formula  symmetry  theory  result  experimental value
bismuth thiophosphate  Ibca  r2SCAN+rVV10  linear pressure coefficient of E_g -31.7 meV/GPa; computed volume deformation potential of the band gap a_V 0.92 eV; computed volume deformation potential of the minimum direct band gap 1.12 eV; bulk modulus of elasticity 29.0 GPa  -
TlBiTe2  R-3m  r2SCAN+rVV10  linear pressure coefficient of E_g -86.3 meV/GPa; computed volume deformation potential of the band gap a_V 2.96 eV; computed volume deformation potential of the minimum direct band gap 2.96 eV; bulk modulus of elasticity 34.3 GPa  -
Bi6VO8(PO4)2  C2  r2SCAN+U  linear pressure coefficient of E_g 32.4 meV/GPa; computed volume deformation potential of the band gap a_V -1.95 eV; computed volume deformation potential of the minimum direct band gap -1.96 eV; d ln M/d ln V -0.10; bulk modulus of elasticity 60.2 GPa  -
strontium copper tungstate  C2/m  r2SCAN meta-GGA  linear pressure coefficient of E_g -37.6 meV/GPa; computed volume deformation potential of the band gap a_V 4.74 eV; computed volume deformation potential of the minimum direct band gap 4.31 eV; d ln M/d ln V 0.14; bulk modulus of elasticity 126 GPa  -
NH4F·NH3  Pca21  r2SCAN+rVV10  linear pressure coefficient of E_g 55.4 meV/GPa; computed volume deformation potential of the band gap a_V -1.30 eV; computed volume deformation potential of the minimum direct band gap -1.30 eV; bulk modulus of elasticity 23.4 GPa  -
V2O3(OH)2  C2/m  r2SCAN+U+rVV10  linear pressure coefficient of E_g -22.5 meV/GPa; computed volume deformation potential of the band gap a_V 1.48 eV; computed volume deformation potential of the minimum direct band gap 1.07 eV; d ln M/d ln V 0.16; bulk modulus of elasticity 65.6 GPa  -
La3Cu3As4  I-43d  r2SCAN meta-GGA  linear pressure coefficient of E_g 8.6 meV/GPa; computed volume deformation potential of the band gap a_V -0.71 eV; computed volume deformation potential of the minimum direct band gap -0.71 eV; bulk modulus of elasticity 83.2 GPa  -
GaAl2Te3  C2/m  r2SCAN+rVV10  linear pressure coefficient of E_g -148 meV/GPa; computed volume deformation potential of the band gap a_V 2.77 eV; computed volume deformation potential of the minimum direct band gap 1.79 eV; bulk modulus of elasticity 18.7 GPa  -
anatase TiO2  I41/amd  r2SCAN meta-GGA  linear pressure coefficient of E_g -3.4 meV/GPa; computed volume deformation potential of the band gap a_V 0.65 eV; computed volume deformation potential of the minimum direct band gap -1.49 eV; bulk modulus of elasticity 190 GPa  bulk modulus 179 GPa (anatase, K' refined as 4.5, high-pressure X-ray diffraction); TiO2 (rutile, P42/mnm): pressure slope of the gap 11.7 meV/GPa (298 K, direct forbidden edge)
Mg2SnGeN4  Pmn21  r2SCAN meta-GGA  linear pressure coefficient of E_g 39.9 meV/GPa; computed volume deformation potential of the band gap a_V -5.90 eV; computed volume deformation potential of the minimum direct band gap -5.90 eV; bulk modulus of elasticity 148 GPa  -
Ba2Ru7O18  P-1  r2SCAN meta-GGA  linear pressure coefficient of E_g -8.2 meV/GPa; computed volume deformation potential of the band gap a_V 1.07 eV; computed volume deformation potential of the minimum direct band gap 0.12 eV; d ln M/d ln V 0.51; bulk modulus of elasticity 130 GPa  -
Ba3Hf2Se7  I4/mmm  r2SCAN+rVV10  linear pressure coefficient of E_g -33.9 meV/GPa; computed volume deformation potential of the band gap a_V 1.98 eV; computed volume deformation potential of the minimum direct band gap 2.50 eV; bulk modulus of elasticity 58.5 GPa  -